{"compound": "monoclinic Ca2O6RuTa", "space_group": "C2/m", "method": "PBEsol", "total magnetic moment per atom [μB per atom]": 0.10}
{"compound": "Pt3Ni4Cu", "space_group": "I4/mmm", "system": "at 5 GPa", "method": "r2SCAN", "total magnetic moment per atom [μB per atom]": 0.51}
{"compound": "double perovskite CaIrO6Sr2", "method": "HSE06", "remark": "not the ground state", "total magnetic moment per atom [μB per atom]": 0.30}
{"compound": "cubic Cr3Ge", "space_group": "Fm-3m", "system": "ε_biax = +0.5% in the (111) plane", "method": "HSE06", "total magnetic moment per atom [μB per atom]": 0.50}
{"compound": "hexagonal MoReSe4", "space_group": "P-6m2", "method": "rev-vdW-DF2", "total magnetic moment per atom [μB per atom]": 0.06}
{"compound": "monoclinic ordered MnVSe1.5S1.5", "space_group": "Pm", "method": "PBEsol", "total magnetic moment per atom [μB per atom]": 0.56}
{"compound": "cubic FeIr2Zn", "space_group": "Fm-3m", "method": "PBEsol", "total magnetic moment per atom [μB per atom]": 1.03}
{"compound": "tetragonal MnPd2Pt9", "space_group": "P4/mmm", "method": "LDA (VWN)", "remark": "doubtful", "total magnetic moment per atom [μB per atom]": 0.34}
{"compound": "tetragonal CdCoMnSi", "space_group": "P4mm", "system": "ε_biax = +3.6% in the (100) plane", "method": "LDA", "total magnetic moment per atom [μB per atom]": 0.63}
{"compound": "trigonal CuNi2", "space_group": "P-3m1", "system": "ε_biax = -0.75% in the (0001) plane", "method": "LDA (VWN)", "total magnetic moment per atom [μB per atom]": 0.28}
{"compound": "rhombohedral Ni2O6ScTa", "space_group": "R3", "method": "AM05+SOC", "total magnetic moment per atom [μB per atom]": 0.00}
{"compound": "wolframite-type MnO4W", "method": "PBEsol+U", "total magnetic moment per atom [μB per atom]": 0.83}
{"compound": "CrMnPd6", "space_group": "P4/mmm", "system": "on the lattice of CrMnNi6", "method": "GAM", "total magnetic moment per atom [μB per atom]": 0.78}
{"compound": "monoclinic Co2FeSe4", "space_group": "C2/m", "method": "PBEsol", "total magnetic moment per atom [μB per atom]": 0.19}
{"compound": "rhombohedral Ag2Br6Mo", "space_group": "R-3", "system": "uniaxial strain ε = -0.5% along [11-20]", "method": "LDA", "total magnetic moment per atom [μB per atom]": 0.22}
{"compound": "VAl8", "space_group": "I4/mmm", "method": "TASK", "total magnetic moment per atom [μB per atom]": 0.28}
{"compound": "rhombohedral Ca2CdCo3", "space_group": "R-3m", "system": "↑↑↓", "method": "HISS", "total magnetic moment per atom [μB per atom]": 0.26}
{"compound": "trigonal Fe2Ga2Se5", "space_group": "P-3m1", "method": "HSE06", "remark": "not the ground state", "total magnetic moment per atom [μB per atom]": 0.89}
{"compound": "trigonal AlCoRh", "space_group": "P3m1", "method": "r2SCAN", "total magnetic moment per atom [μB per atom]": 0.78}
{"compound": "trigonal CrO6RbTe", "space_group": "P312", "system": "under an applied pressure of 5 GPa", "method": "HSE06", "total magnetic moment per atom [μB per atom]": 0.11}
{"compound": "NdGeSi", "space_group": "Cmcm", "method": "r2SCAN", "total magnetic moment per atom [μB per atom]": 1.12}
{"compound": "tetragonal Ga5RuU", "space_group": "P4/mmm", "method": "PBEsol", "remark": "not the ground state", "total magnetic moment per atom [μB per atom]": 0.22}
{"compound": "tetragonal AlFe2Ti", "space_group": "P4/mmm", "method": "PBEsol", "total magnetic moment per atom [μB per atom]": 0.17, "expt.": "AlFe2Ti (phase not stated): saturation moment per atom 0.0275 μB (4.2 K)"}
{"compound": "cubic Cd3V", "space_group": "Pm-3m", "system": "uniaxial strain ε = -1% along [110]", "method": "PBEsol", "remark": "not the ground state; doubtful: the cells may be in different spin or electronic states, so their differences needn't come from the stated change", "total magnetic moment per atom [μB per atom]": 0.00}
{"compound": "Mn3Pt4Ni", "space_group": "Cmmm", "system": "+2.4% uniaxial strain along [100]", "method": "PBEsol", "total magnetic moment per atom [μB per atom]": 0.00}
{"compound": "tetragonal Br2Cl4CsMnTl", "space_group": "I-4m2", "method": "HSE06", "total magnetic moment per atom [μB per atom]": 0.33}
{"compound": "monoclinic Co4Mn2Pt3", "space_group": "C2/m", "system": "ε_biax = -1.2% in the (001) plane", "method": "HSE06", "total magnetic moment per atom [μB per atom]": 1.86}
{"compound": "MnMo7", "space_group": "P4/mmm", "system": "+1.6% biaxial strain in the (100) plane", "method": "LDA", "total magnetic moment per atom [μB per atom]": 0.08}
{"compound": "rhombohedral Al5CoCu", "space_group": "R3m", "method": "MVS", "total magnetic moment per atom [μB per atom]": 0.13}
{"compound": "tetragonal AuNi6Rh", "space_group": "P4/mmm", "method": "r2SCAN", "total magnetic moment per atom [μB per atom]": 0.69}
{"compound": "orthorhombic AlAuMnNi", "space_group": "Pmmm", "method": "rMS-RPBEl", "remark": "not the ground state", "total magnetic moment per atom [μB per atom]": 1.01}
{"compound": "trigonal F6GeMn2", "space_group": "P-31m", "method": "HLE17", "total magnetic moment per atom [μB per atom]": 1.11}